PBEsol gives GeSi₃O₈ (space group No. 150) (ordered P321 structure with 50% unlike-atom pairs) a total energy with respect to the P3-ordered phase of 0.035 meV/atom.